DFT results

C4H6LiN3O6 (P-1, no. 2) by r2SCAN+rVV10 shifted to the HSE06 gap -> onset of direct absorption at 1 per μm 5.14 eV, calculated onset above band gap 0.12 eV, onset of direct absorption at 10 per μm 5.45 eV, direct absorption at 589 nm 0.00 per μm, efficiency of an ideal solar cell 0.5 μm thick by direct absorption 0.0 %
Mn3O4F2 (P-1) by r2SCAN+U shifted to the HSE06 gap -> calculated onset above band gap 0.28 eV, onset of direct absorption at 10 per μm 2.73 eV, direct absorption at 589 nm 0.00 per μm, efficiency of an ideal solar cell 0.5 μm thick by direct absorption 11.4 %
Sr2Ni4GeAs3 (P-4m2) by r²SCAN -> electrons per atom (filled shells, Ni 3d) 8.9, band centre from the Fermi level (filled shells, Ni 3d) -1.91 eV, electrons per atom (filled shells, Ge 4s) 1.6, band centre from the Fermi level (filled shells, Ge 4s) -8.66 eV, electrons per atom (filled shells, Ge 4p) 3.1, band centre from the Fermi level (filled shells, Ge 4p) -3.31 eV
W2MoTe2Se2S2 (P3m1, no. 156) by r2SCAN+rVV10 -> formation energy -0.52 eV per atom
C14 TiZn2 (P63/mmc) by r²SCAN -> nearest neighbours (Zn–Zn) 2.44 Å, nearest neighbours (Ti–Zn) 2.92 Å
AgMg2InSe4 (Cm, no. 8) by r2SCAN+rVV10 -> bulk modulus 47 GPa
La2YCu2Al7 (R-3m, no. 166) by r²SCAN -> field gradient Vzz (La) -4.70 ×10²¹ V/m², field gradient's asymmetry (La) 0.00, quadrupole coupling size (La) 23.4 MHz, highest NQR line (La) 5.02 MHz, field gradient Vzz (Y) 2.69 ×10²¹ V/m², field gradient's asymmetry (Y) 0.00
cobalt phosphosulfide (CoPS) (Pmn21, no. 31) by r²SCAN -> formation energy -0.61 eV per atom
CuCo5S8 (F-43m, no. 216) by r²SCAN -> mean Bader charge (Cu) 0.59 e, mean Bader charge (Co) 0.80 e, mean Bader charge (S) -0.58 e
CuMg2(AsO4)2 (P-1, no. 2) by r²SCAN -> calculated band gap 1.94 eV
silver gallium sulfide (AgGaS2) (Pmn21, no. 31) by r²SCAN -> band centre from the valence band top (filled shells, S 3p) -4.07 eV
CsCrP2Se7 (C2) by r2SCAN+rVV10 -> distance to the next valence band of its spin 0.03 eV
ScIr6Al5 (Immm, no. 71) by r²SCAN -> volume 13.9 Å³ per atom
CaAg11Al (C2/m, no. 12) by r²SCAN -> formation energy -0.09 eV per atom
layered LiRhO2 by HSE06 -> calculated band gap 3.36 eV
LiAgV2O4F4 (P2/c, no. 13) by r²SCAN -> bulk over shear modulus 2.39, longitudinal sound speed 4.85 km/s, transverse sound speed 2.52 km/s, mean sound speed 2.82 km/s, Debye temperature 372 K, minimum lattice thermal conductivity 1.1 W/(m K)